{"formula": "gaseous Sn(iPr)(NMe2)", "case": "name: (dimethylamido)(isopropyl)tin", "xc": "ωB97M-V//ωB97X-D3(BJ)", "Sn 5p share of the orbital emptied by vertical ionization [%]": 40, "C 2p share of the orbital emptied by vertical ionization [%]": 33, "Sn 5s share of the orbital emptied by vertical ionization [%]": 14, "H 1s share of the orbital emptied by vertical ionization [%]": 8, "root-mean-square radius of the orbital emptied by vertical ionization [Å]": 2.1}
{"formula": "gaseous SnHEt2", "case": "name: diethylhydridotin", "xc": "ωB97M-V//ωB97X-D3(BJ)", "Sn 5p share of the orbital emptied by vertical ionization [%]": 66, "C 2p share of the orbital emptied by vertical ionization [%]": 12, "Sn 5s share of the orbital emptied by vertical ionization [%]": 12, "H 1s share of the orbital emptied by vertical ionization [%]": 7, "root-mean-square radius of the orbital emptied by vertical ionization [Å]": 1.9}
{"formula": "gaseous Sn(tBu)(NMe2)", "case": "name: (tert-butyl)(dimethylamido)tin", "xc": "ωB97M-V//ωB97X-D3(BJ)", "Sn 5p share of the orbital emptied by vertical ionization [%]": 40, "C 2p share of the orbital emptied by vertical ionization [%]": 34, "Sn 5s share of the orbital emptied by vertical ionization [%]": 12, "H 1s share of the orbital emptied by vertical ionization [%]": 9, "root-mean-square radius of the orbital emptied by vertical ionization [Å]": 2.1}
{"formula": "gaseous SnH2(OMe2)", "case": "name: (dimethyl ether)dihydridotin", "xc": "ωB97M-V//ωB97X-D3(BJ)", "Sn 5p share of the orbital emptied by vertical ionization [%]": 56, "Sn 5s share of the orbital emptied by vertical ionization [%]": 22, "H 1s share of the orbital emptied by vertical ionization [%]": 19, "root-mean-square radius of the orbital emptied by vertical ionization [Å]": 1.8}